formula  space group  functional  result
Sc1 Si1 Te3  P-31m, No. 162  r²SCAN+rVV10  average Bader charge of Sc 1.69 e; average Bader charge of Si 0.72 e; average Bader charge of Te -0.80 e
Al2 Ca4 N1  I4₁/amd, No. 141  r2SCAN meta-GGA  average Bader charge of Ca 1.31 e; average Bader charge of Al -1.59 e; average Bader charge of N -2.07 e
magnesium zirconium trioxide  R3c, No. 161  r2SCAN meta-GGA  average Bader charge of Mg 1.76 e; average Bader charge of Zr 2.66 e; average Bader charge of O -1.47 e
Ti3 Zn7  C2/m, No. 12  r2SCAN meta-GGA  average Bader charge of Ti 1.14 e; average Bader charge of Zn -0.49 e
Ag2 Al5  R-3m, No. 166  r2SCAN meta-GGA  average Bader charge of Ag -0.68 e; average Bader charge of Al 0.27 e
Fr1 Gd1 Mn1 Se3  Cmcm, No. 63  r²SCAN+rVV10  average Bader charge of Fr 0.81 e; average Bader charge of Gd 1.85 e; average Bader charge of Mn 1.03 e; average Bader charge of Se -1.23 e
Ca3 Cu1 Zn1  C2/m, No. 12  r2SCAN meta-GGA  average Bader charge of Ca 1.22 e; average Bader charge of Cu -1.88 e; average Bader charge of Zn -1.78 e
As1 Bi1 N1  C2/m, No. 12  r²SCAN+rVV10  average Bader charge of Bi 0.66 e; average Bader charge of As -0.64 e; average Bader charge of N -0.03 e
Sr2Rh12Si7  P-6  r2SCAN meta-GGA  average Bader charge of Sr 1.35 e; average Bader charge of Rh -0.69 e; average Bader charge of Si 0.80 e
Bi3 Cu1 Ti2  P-4m2, No. 115  r2SCAN meta-GGA  average Bader charge of Ti 1.22 e; average Bader charge of Cu -0.31 e; average Bader charge of Bi -0.71 e
Mg2Fe3Ge4  Fmmm  r2SCAN meta-GGA  average Bader charge of Mg 1.61 e; average Bader charge of Fe -0.29 e; average Bader charge of Ge -0.59 e
β-NiB₄O₇  -  r²SCAN+U  average Bader charge of Ni 1.41 e; average Bader charge of B 2.44 e; average Bader charge of O -1.59 e
Nb3Se4  P63/m  r2SCAN meta-GGA  average Bader charge of Nb 1.24 e; average Bader charge of Se -0.93 e
Y3C4  P4/mnc  r2SCAN meta-GGA  average Bader charge of Y 1.82 e; average Bader charge of C -1.36 e
Ba1 Cu1 Pd1 Si1  R3m, No. 160  r2SCAN meta-GGA  average Bader charge of Ba 1.23 e; average Bader charge of Pd -0.89 e; average Bader charge of Cu -0.19 e; average Bader charge of Si -0.15 e
Mo1 Ta3 V1  C2/m, No. 12  r2SCAN meta-GGA  average Bader charge of Ta 0.13 e; average Bader charge of V 0.40 e; average Bader charge of Mo -0.81 e